Simulation summary

With DSH, we obtain for Y4Se3SCl4 (Fmm2) a computed smallest direct gap of 4.269 eV.
With r2SCAN+D3(BJ), we obtain for Sb2STeSe (P2/m) a mean distance from Te to its 3 nearest neighbours of 2.961 Å and a mean distance from Se to its 3 nearest neighbours of 2.782 Å.
With r2SCAN+D4, we obtain for Li2TlGaTe4 (I-4) a hole mass (harmonic mean over directions) of 0.409 m_e.
With DFT (r2SCAN), we obtain for ZrTiAs2O (C2/m) a lowest optical phonon at the zone centre (negative if imaginary) of 81.70 cm⁻¹.
Calculations on Ga3AlP4 (Pmm2) with BEEF-vdW yield an energy of formation of -0.49 eV per atom.
Calculations on Hf5Sc3In (Fmm2) with DFT (r2SCAN) yield an energy of formation of -0.04 eV per atom.
With HSE06+D3, we obtain for LiScI4 (P2/m) a computed band gap of 2.59 eV.
With DFT-PBEsol, we obtain for BaCu2Al3 (P6/mmm) a lowest optical phonon at the zone centre (negative if imaginary) of 100.9 cm⁻¹, a resistivity from phonons at 300 K (in the basal plane) of 22.56 μΩ cm, a resistivity from phonons at 300 K (along c) of 13.55 μΩ cm, an electron-phonon coupling constant λ of 0.371 and an electrons' mean free path at 300 K of 8.666 nm.